a Ge dangling bond (backed by three O) with added F near the interface of GeO2 on Ge(110), 2.0 Å into the amorphous GeO2 from interface 2 / HSE06 (remark: one site in one model; shallow levels aren't counted; a lower structure may be missing) / stable charge across the gap of Ge 0.00 e